Y2CF2 (P-3m1), (11-20)-oriented surface, thickness t = 10.9 Å by GGA-PBEsol -> surface energy 1.5 J m⁻²
α-caesium perrhenate by GGA-PBEsol -> ΔHf -1.9 eV atom⁻¹; vs observed: CsReO4 (Pnma): formation enthalpy -1076 kJ/mol, or -1.859 eV/atom (298 K)
PbSnSSe (R3m) by HSE -> ΔHf -0.5 eV atom⁻¹
intermetallic Fe7GaAl4 (P-3m1) by PET-OMat-S (machine-learned potential) -> lowest ω_opt(Γ) (< 0 if imaginary) 89.51 1/cm
indium aluminum phosphide (InAl2P3) (R3), neutral P vacancy (site 3 of 4), 48 atoms per supercell by vdW-DF2 -> calculated largest spacing between adjacent energy levels near the Fermi level 1.093 eV, calculated energy gap between occupied and unoccupied states 0.000 eV
Zr2TaWC4 (P2/m), neutral Ta-on-W antisite, 32-atom cell, from the pure elements by GGA-PBEsol -> energy of formation -1.4 eV
MgTl2SiSe4 (I-42m), (1 0 0)-oriented surface, thickness t = 11.9 Å by HSE -> electron affinity (EA) 4.9 eV
intermetallic Hf3CuZn8 (Cm), neutral Zn vacancy (site 1 of 4), 36-atom supercell, elemental reference states by PET-OMAD-S (machine-learned potential) -> energy of formation 0.9 eV
β-indium sulphide, Se incorporated on the S sublattice (site 1 of 3), 1 of 24 replaced by GGA-PBEsol -> substitution energy 0.3 eV
intermetallic RhZn7 (Fm-3m), neutral Zn vacancy (next to 2 Rh and 10 Zn), 32 atoms per supercell by HSE -> near-Fermi-level density of states (DOS, window half-width ≈ 0.4 eV) 0.300 states/eV per atom
CuSbS2 (copper antimony disulphide) (P-1) by r²SCAN -> a 4.755 Å, b-axis length 6.339 Å, unit cell dimension c 12.59 Å
CaI2 (calcium diiodide) (R-3m), neutral Ca interstitial, 36 atoms per supercell by r²SCAN+D3(BJ) (remark: doubtful) -> total spin moment ms of the cell 0.171 Bohr magnetons, highest spin moment of any atom 0.025 Bohr magnetons
zirconium aluminum nitride (Zr6AlN) (R-3), (11-20)-oriented surface, thickness t = 12.6 Å by N12 (remark: doubtful: it includes the strain energy of another functional's geometry) -> surface energy 2.0 J m⁻²
intermetallic Y4AuAl3 (P4/mmm), neutral Y interstitial, 32-atom supercell, elemental reference states by r²SCAN (remark: doubtful) -> energy of formation 2.5 eV
calcium nickel copper boride (CaNi3CuB) (P6/mmm) by r²SCAN -> a 5.054 Å, unit cell dimension c 6.769 Å
Hf4GeC2Bi (P-6m2), (11-20)-oriented surface, thickness t = 8.3 Å by r²SCAN -> near-Fermi-level density of states (DOS, window half-width ≈ 0.2 eV) 0.436 states/eV per atom
lanthanum hafnium oxide (La2HfO5) (Cmcm), neutral interstitial H atom, 48 atoms per supercell by r²SCAN0 -> calculated largest spacing between adjacent energy levels near the Fermi level 4.191 eV, calculated energy gap between occupied and unoccupied states 1.464 eV, total spin moment ms of the cell 1 Bohr magnetons, highest spin moment of any atom 0.065 Bohr magnetons
manganese ruthenium nitride (Mn7RuN8) (P4/mmm), large pair separation by HSE (remark: not the ground state) -> total spin moment ms of the cell 54 Bohr magnetons, highest spin moment of any atom 3.790 Bohr magnetons
intermetallic MgYAl4 (P-3m1), (10-10)-oriented surface, thickness t = 14.3 Å by HSEsol -> calculated Eg 0.0 eV
intermetallic La2AgGa2 (P4/mbm) by PET-OMAD-S (machine-learned potential) -> average volume per atom 24 Å^3/atom
magnesium zinc oxide (Mg3ZnO4) (P4/nmm) by HSE -> average volume per atom 9 Å^3/atom
intermetallic SrPdZnGa2 (I-4m2), (1 0 0)-oriented surface, thickness t = 8.7 Å by HSE (remark: doubtful: it includes the strain energy of another functional's geometry) -> surface energy 0.9 J m⁻²
intermetallic Ba2IrCu (R3m), Au incorporated on the Cu sublattice, 1 of 7 replaced by SevenNet-l3i5 (machine-learned potential) -> substitution energy -0.6 eV
intermetallic Mg3Y3AuCu2 (P31m), neutral Cu vacancy, 27-atom supercell, elemental reference states by GGA-PBEsol -> energy of formation 1.0 eV